Simulation summary

We ran r2SCAN-D4//ωB97X-D3(BJ) on the gas-phase abstraction Pt(MeCp)(CH3)3 + CF3 → Pt(cyclo[C(CH2)CHCHCHCH])(CH3)3 + CHF3 (remark: the same calculation in ωB97M-V missed its lab check on transition metals' reaction enthalpies) and found that its Δ_rH(298 K) is -59.7 kJ/mol. When the bimolecular gas-phase exchange RhH(CO)₄ + Ga(CH₃)₃ → Rh(CH₃)(CO)₄ + GaH(CH₃)₂ is calculated with PBE0-D3(BJ)//ωB97X-D3(BJ) (remark: not checked against measurements), the Δ_rH(298 K) is 63.8 kJ/mol. When the gas-phase protolysis Pt(acac)2 + (CH3)2NNH2 → Pt(CH3N(CH3)NH)(acac) + Hacac (Hacac: acetylacetone (enol), acac: acetylacetonate) is calculated with ωB97M-V//ωB97X-D3(BJ) (remark: this method missed its lab check on transition metals' reaction enthalpies), the Δ_rH(298 K) is 55.5 kJ/mol, the Gibbs free energy of reaction at 100 °C and 1 bar is 46.2 kJ/mol, the Gibbs free energy of reaction at 200 °C and 1 bar is 43.5 kJ/mol, the Gibbs free energy of reaction at 300 °C and 1 bar is 40.8 kJ/mol and the Gibbs free energy of reaction at 400 °C and 1 bar is 38.1 kJ/mol. When the gas-phase protolysis Ti(N(CH3)2)3Cp + HI → Ti(N(CH3)2)2CpI + HN(CH3)2 is calculated with ωB97M-V//ωB97X-D3(BJ) (remark: this method missed its lab check on transition metals' reaction enthalpies), the Δ_rH(298 K) is -102.0 kJ/mol, the Gibbs free energy of reaction at 100 °C and 1 bar is -108.5 kJ/mol, the Gibbs free energy of reaction at 200 °C and 1 bar is -110.3 kJ/mol, the Gibbs free energy of reaction at 300 °C and 1 bar is -111.9 kJ/mol and the Gibbs free energy of reaction at 400 °C and 1 bar is -113.5 kJ/mol. We ran CCSD(T)//ωB97X-D3(BJ) on the gas-phase ligand exchange MoH(O)2Cl + BH3 → MoH2(O)2 + BH2Cl (remark: not checked against measurements) and found that its Δ_rH(298 K) is 56.7 kJ/mol. When the bimolecular gas-phase exchange Ti(CH₃)₃F + Al(CH₃)₃ → Ti(CH₃)₄ + Al(CH₃)₂F is calculated with ωB97M-V//ωB97X-D3(BJ) (remark: not checked against measurements), the Δ_rH(298 K) is 31.3 kJ/mol, the Gibbs free energy of reaction at 100 °C and 1 bar is 30.9 kJ/mol, the Gibbs free energy of reaction at 200 °C and 1 bar is 30.6 kJ/mol, the Gibbs free energy of reaction at 300 °C and 1 bar is 30.3 kJ/mol and the Gibbs free energy of reaction at 400 °C and 1 bar is 30.0 kJ/mol. When Sn(CH₃)₄ + HBr → Sn(CH₃)₃Br + CH₄ (gas-phase protonolysis) is calculated with PBE0-D3(BJ)//ωB97X-D3(BJ), the Δ_rH(298 K) is -144.5 kJ/mol. We ran CCSD(T)//ωB97X-D3(BJ) on the bimolecular gas-phase exchange TiH₂F₂ + AlH₃ → TiH₃F + AlH₂F (remark: not checked against measurements) and found that its Δ_rH(298 K) is 43.6 kJ/mol. When the bimolecular gas-phase exchange HfH₂I₂ + SiH₄ → HfH₃I + SiH₃I is calculated with r2SCAN-D4//ωB97X-D3(BJ) (remark: not checked against measurements), the Δ_rH(298 K) is 130.6 kJ/mol. We ran PBE0-D3(BJ)//ωB97X-D3(BJ) on the gas-phase reaction HfCp2Cl2 + cyclo[NHSiH2NHSiH2] → Hf(NHSiH2NHSiH2(cyclo[CHCHCHCHCH]))CpCl2 (second reactant: a molecular model of a silazane ring of two Si; surface modeled: silicon nitride) (remark: not checked against measurements; the new group bends back onto the metal, which a surface may not allow; a structure keeps a stray imaginary mode) and found that its Δ_rH(298 K) is -28.8 kJ/mol. We ran r2SCAN-D4//ωB97X-D3(BJ) on Cu(iPr-amd) + Cl → Cu(CH₃CH(CH₃)NC(CH₂)NCH(CH₃)CH₃) + HCl in the gas phase (iPr-amd: N,N'-diisopropylacetamidinate) (remark: the same calculation in ωB97M-V missed its lab check on transition metals' reaction enthalpies) and found that its Δ_rH(298 K) is -50.8 kJ/mol. We ran ωB97M-V//ωB97X-D3(BJ) on the bimolecular gas-phase exchange InH₂Cl + AlH₃ → InH₃ + AlH₂Cl (remark: not checked against measurements) and found that its Δ_rH(298 K) is -40.0 kJ/mol, its Gibbs free energy of reaction at 100 °C and 1 bar is -39.6 kJ/mol, its Gibbs free energy of reaction at 200 °C and 1 bar is -39.5 kJ/mol, its Gibbs free energy of reaction at 300 °C and 1 bar is -39.3 kJ/mol and its Gibbs free energy of reaction at 400 °C and 1 bar is -39.2 kJ/mol. When the bimolecular gas-phase exchange SiBr₄ + BCl₃ → SiBr₃Cl + BBrCl₂ is calculated with ωB97M-V//ωB97X-D3(BJ) (remark: not checked against measurements), the Δ_rH(298 K) is 5.9 kJ/mol, the Gibbs free energy of reaction at 100 °C and 1 bar is -2.6 kJ/mol, the Gibbs free energy of reaction at 200 °C and 1 bar is -5.1 kJ/mol, the Gibbs free energy of reaction at 300 °C and 1 bar is -7.6 kJ/mol and the Gibbs free energy of reaction at 400 °C and 1 bar is -10.2 kJ/mol. We ran ωB97M-V//ωB97X-D3(BJ) on the gas-phase protolysis YCp3 + HCl → YCp2Cl + CpH (remark: this method missed its lab check on transition metals' reaction enthalpies) and found that its Δ_rH(298 K) is -44.7 kJ/mol, its Gibbs free energy of reaction at 100 °C and 1 bar is -70.2 kJ/mol, its Gibbs free energy of reaction at 200 °C and 1 bar is -76.4 kJ/mol, its Gibbs free energy of reaction at 300 °C and 1 bar is -82.4 kJ/mol and its Gibbs free energy of reaction at 400 °C and 1 bar is -88.2 kJ/mol. We ran CCSD(T)//ωB97X-D3(BJ) on gas-phase HF activation by RhH(CO)₃ through oxidative addition to yield RhH₂F(CO)₃ (remark: the same calculation in ωB97M-V missed its lab check on transition metals' reaction enthalpies) and found that its Δ_rH(298 K) is 55.5 kJ/mol. We ran CCSD(T)//ωB97X-D3(BJ) on the bimolecular gas-phase exchange TiHF₃ + BH₃ → TiH₂F₂ + BH₂F (remark: not checked against measurements) and found that its Δ_rH(298 K) is 70.1 kJ/mol.